Calculated properties

When a surface Rh atom (bonded to 9 Rh, and to N and Si of the adsorbate; 0.1 Å above the adsorbate-free surface's top heavy atom) beside reacted SiMe3(NHSiMe3) (split into C4H13NSi2 (on Rh) and 2 × CH3 (on Rh)) on pristine Rh(111) (coverage 1.01 per nm²) is calculated with r2SCAN on r2SCAN+rVV10 geometries (remark: other products may be lower), the ground-state q_Bader(Rh) is 0.07 e and the Bader atomic charge q(Rh) in the core-hole final state, hole charge counted is -0.04 e.